Calculated properties

Crystal & Symmetry & System & Method & Remark & Result \\
\hline
C16H6O8Pb2 & C2/m & S on O's site, site 8j at 0.2 0.19 0.79 & r2SCAN+rVV10 with HSE06 band edges & - & trap level Et − Ev (+/0) 0.36 eV; trap depth Ec − Et (+/0) 2.89 eV; trap level Et − Ev (0/-) 2.92 eV; trap depth Ec − Et (0/-) 0.33 eV \\
orthorhombic Ta₂Sb₂S₇ & Imm2 & As_S center, Wyckoff position 4d (0, 0.31, 0.18), growth conditions most favorable for the defect & r2SCAN+rVV10 with HSE06 band edges & - & defect formation energy E^f for a mid-gap Fermi level 0.29 eV \\
ZrTiBr4 & Cm & - & r2SCAN+U+rVV10 & - & energy per unit area required to peel a layer from the bulk 14.8 meV/Å²; E_exf per atom 55 meV/atom; single-layer ionisation potential 4.38 eV; electron affinity of the monolayer 3.53 eV \\
monoclinic platinum rhodium selenide PtRhSe₄ & P2/m & - & r2SCAN+rVV10 & - & average volume per atom 20 Å³/atom \\
(100)-oriented orthorhombic potassium beryllium fluoride K₂BeF₄ surface & Pnma & KF termination above K, from the bulk band edges & HSE06 & - & VBM depth below vacuum 9.0 eV \\
(101̄4)-oriented calcite-type GaBO₃ surface & R3̄c & O termination above GaBO & r²SCAN & - & specific surface energy 0.9 J/m² \\
tetragonal Ag₆SiO₄(SeO₄) & I4₁/amd & P_Si center, μi fixed by the host's decomposition phases & r2SCAN with HSE06 band edges & further charges may be stable & defect formation energy E^f for a mid-gap Fermi level 0.21 eV \\
orthorhombic MgSeO₃ & Pnma & F_O center, Wyckoff 8d, x = 0.18, y = 0.08, z = 0.36, optimal growth conditions for forming this defect & r2SCAN with HSE06 band edges & - & formation energy in the +1 charge state with the Fermi level at the valence band maximum -0.58 eV; formation energy in the 0 charge state with the Fermi level at the valence band maximum 1.83 eV; formation energy in the -1 charge state with the Fermi level at the valence band maximum 5.48 eV \\
monoclinic ordered Mg₀.₁₂₅Zn₀.₈₇₅O & Cm & Co_Mg center & HSE06 & - & trap level Et − Ev (+/0) 1.04 eV; trap depth Ec − Et (+/0) 1.77 eV \\
ScI3 & R-3 & Zn on Sc's site & r2SCAN+rVV10 with HSE06 band edges & further charges may be stable & photoluminescence linewidth at 300 K for recombination of a conduction-band electron with the defect in charge state 0 0.51 eV \\
(001)-oriented triclinic IrP₃O₉ surface & P1̄ & half a plane of Ir termination above O & r²SCAN & - & calculated electronic band gap of the surface 0.15 eV \\
(110)-oriented K2NiF4-type Ca₂SiO₄ surface & - & half a plane of O termination above Ca₂SiO₂ & r²SCAN & - & outward displacement of the outermost O atoms relative to the slab centre -0.13 Å \\
tetragonal barium titanium antimonide Ba₄TiSb₄ & P4₂/nmc & Vac_Sb center & r2SCAN+rVV10 with HSE06 band edges & - & photoluminescence linewidth at 300 K for recombination of a conduction-band electron with the defect in charge state +2 0.23 eV \\
(110)-oriented orthorhombic Ca-Ir-Al compound Ca₂Ir₃Al₉ surface & Cmcm & Al termination above CaIr₂Al₅ & r²SCAN & - & isotropic surface stress f (tensile positive) 2.3 N/m \\
(001)-oriented monoclinic BaFe₂(SeO₃)₄ surface & P2/c & O (out of SeO) termination above half a plane of Ba, Se (out of SeO) and O & r2SCAN+U & - & μ_loc (topmost Fe atoms) 3.93 Bohr magnetons \\
Zr2PbC & P63/mmc & (10-11) surface, ending in Zr over C and, on the other side, ending in Pb over Zr and C & r²SCAN & - & surface energy averaged over both terminations 1.63 J/m²; mean surface stress (fxx + fyy)/2 (tension positive) 2.2 N/m \\